Mg4CuPdGe2 (space group P-6m2), -1% uniaxial strain along [1-100]
functional: r²SCAN
density of states within about 0.2 eV of the Fermi level: 0.321 states/eV per atom
energy relative to the unstrained cell: 0.328 meV/atom
uniaxial stress, positive in tension: -0.696 GPa

UO2Br (space group Cmcm), +2.4% uniaxial strain along [100]
functional: optB86b-vdW+U
computed band gap: 1.86 eV